bare Mo(110) vs. a-SiO₂ (4.1 OH/nm²), initial uptake of MoO2Cl2 after the inhibitor butyl(dimethylamino)dimethylsilane (100 Pa; a layer with a one-molecule gap in each cell wherever it stays), 10 Pa precursor partial pressure
functional: transition-state theory on rev-vdW-DF2//r2SCAN+rVV10 (no better than guessing on published processes)
remark: this method missed its lab check on sticking probabilities; first steps on ideal surfaces, not a film's selectivity; one patch of a glass that a learned potential made; the slab has a lower form; this approach missed its lab check on selectivity; uptake on Mo(110) is rough; uptake on SiO2 may be too high
lg of the substrate-to-substrate uptake rate ratio, Mo(110) divided by SiO₂, T = 250 °C: 6.5
lg of the substrate-to-substrate uptake rate ratio, Mo(110) divided by SiO₂, T = 400 °C: 6.1